Compound  Case  Theory  Remark  Result
clean monoclinic HfO2(001) slab  C atom (in C3H9Si; bonded to 3 H and Si; one of 3 alike) of reacted SiMe3(NHSiMe3) (split into C3H10NSi (on Hf) and C3H9Si (on O)), coverage 0.95 × 10¹⁴ cm⁻²  r2SCAN on r2SCAN+rVV10 geometries  the surface is metastable, as it has a lower form; other products may be lower  ground-state partial charge on C from Bader analysis -0.80 e; Bader charge on C in the core-hole state, including the charge of the hole -1.44 e; increase in the adsorbate's Bader electron population with the core hole (an overestimate of the charge transfer) 0.12; range (max − min) of C 1s shifts over like atoms in the initial-state approximation 0.39 eV
α-cristobalite SiO2(101) with 4.9 single silanols per nm²  C atom (in C3H9O4Si; bonded to 3 H and Si) of the adsorbed product of the step O-SiHMe(OEt)* + O3 → O-SiMe(OEt)(OOOH)* (earlier: SiHMe(OEt)2 binds at O-H and loses OEt as EtOH), coverage 0.61 per nm²  r2SCAN on r2SCAN+rVV10 geometries  the product may have lower forms  ground-state partial charge on C from Bader analysis -0.78 e; Bader charge on C in the core-hole state, including the charge of the hole -1.41 e; increase in the adsorbate's Bader electron population with the core hole (an overestimate of the charge transfer) 0.09